Computed values

With PBEsol, we obtain for monoclinic yttrium gallium nitride (YGaN<sub>2</sub>) (space group P2/m) (in the ScGaN<sub>2</sub> lattice) a lowest optical phonon at the zone centre (negative if imaginary) of -194.4 cm⁻¹.